{"formula": "Ba2MgFe2B2P4O18", "sg": "P1", "xc": "r2SCAN+U", "volume [Å³ per atom]": 13.4}
{"formula": "tetragonal Fe₂Cu₂Ba₃O₅Se₂", "sg": "I4/mmm", "xc": "r2SCAN", "volume [Å³ per atom]": 16.5}
{"formula": "C16H20N8O8Zn", "sg": "P-1", "xc": "r2SCAN+rVV10", "volume [Å³ per atom]": 9.3}
{"formula": "orthorhombic SnIr₅Sc₂", "sg": "Pbam", "xc": "r2SCAN", "volume [Å³ per atom]": 15.8}
{"formula": "monoclinic PuAl₂Cl₈", "sg": "C2/c", "xc": "r2SCAN+rVV10", "volume [Å³ per atom]": 27.3}
{"formula": "Ag7Zn4Al", "sg": "C2/m", "xc": "r2SCAN", "volume [Å³ per atom]": 15.9}
{"formula": "tetragonal SnAu₄Sr₂Si₃", "sg": "P4̄m2", "xc": "r2SCAN", "volume [Å³ per atom]": 21.2}
{"formula": "monoclinic Au₂CeGe₂", "sg": "C2/m", "xc": "r2SCAN", "volume [Å³ per atom]": 20.7}
{"formula": "In3SbTe2", "sg": "P-3m1", "xc": "r2SCAN+rVV10", "volume [Å³ per atom]": 28.8}
{"formula": "tetragonal Ru₅VSc₄", "sg": "P4/mmm", "xc": "r2SCAN", "volume [Å³ per atom]": 15.7}
{"formula": "Cm2O2S", "sg": "P-3m1", "xc": "r2SCAN", "volume [Å³ per atom]": 17.9}
{"formula": "rhombohedral Pt₃RhBa₈", "sg": "R3̄m", "xc": "r2SCAN+rVV10", "volume [Å³ per atom]": 43.5}